Bi solute at the Σ9(221)[1-10] STGB in fcc Au, one Au atom replaced by solute per 0.77 nm² of GB, 4.0 Å from the boundary plane
functional: r²SCAN
remark: this method missed its lab check
solute binding energy relative to a substitutional site in bulk Au, negative if bound: -0.16 eV